Computed values

Calculations on YAgP2S6 (P-31c) with r2SCAN+rVV10 yield a highest phonon frequency of 602 cm-1, a highest longitudinal phonon frequency at gamma of 601 cm-1, a mean phonon frequency of 246 cm-1, a Debye temperature of the mean phonon frequency of 472 K, a widest phonon gap of 110 cm-1 and a zero point energy of 45.8 meV/atom.

Calculations on Sr2(SeO4)F2 (C2/c, No. 15) with r²SCAN yield a highest phonon frequency of 919 cm-1, a highest longitudinal phonon frequency at gamma of 919 cm-1, a mean phonon frequency of 321 cm-1, a Debye temperature of the mean phonon frequency of 615 K, a widest phonon gap of 349 cm-1 and a zero point energy of 59.6 meV/atom.

With r²SCAN, we obtain for SrBiCuOSe2 (P21/m) a highest phonon frequency of 580 cm-1, a highest longitudinal phonon frequency at gamma of 576 cm-1, a mean phonon frequency of 154 cm-1, a Debye temperature of the mean phonon frequency of 296 K, a widest phonon gap of 178 cm-1 and a zero point energy of 28.7 meV/atom.

Calculations on C6H6N4S2 (P21/c, No. 14) with r2SCAN+rVV10 yield a highest phonon frequency of 3629 cm-1, a highest longitudinal phonon frequency at gamma of 3629 cm-1, a mean phonon frequency of 1017 cm-1, a Debye temperature of the mean phonon frequency of 1951 K, a widest phonon gap of 1627 cm-1 and a zero point energy of 189.2 meV/atom.

With r²SCAN, we obtain for Cu6SnWS8 (F-43m, No. 216) a highest phonon frequency of 439 cm-1, a mean phonon frequency of 205 cm-1, a Debye temperature of the mean phonon frequency of 394 K, a widest phonon gap of 59 cm-1, a zero point energy of 38.2 meV/atom and an isochoric specific heat at 298 K of 0.384 J/(g K).

With r²SCAN, we obtain for Zr3Ni20B6 (Fm-3m, No. 225) a highest phonon frequency of 533 cm-1, a mean phonon frequency of 263 cm-1, a Debye temperature of the mean phonon frequency of 505 K, a widest phonon gap of 127 cm-1, a zero point energy of 48.9 meV/atom and an isochoric specific heat at 298 K of 0.411 J/(g K).

With r²SCAN, we obtain for BaIn4F12 (Im-3m, No. 229) (remark: has imaginary modes; may be too low, without LO-TO splitting) a highest phonon frequency of 414 cm-1.

Calculations on CdI2-type MnI2 with r2SCAN+U+rVV10 yield a highest phonon frequency of 201 cm-1, a highest longitudinal phonon frequency at gamma of 199 cm-1, a mean phonon frequency of 97 cm-1, a Debye temperature of the mean phonon frequency of 186 K, a widest phonon gap of 6 cm-1 and a zero point energy of 18.0 meV/atom.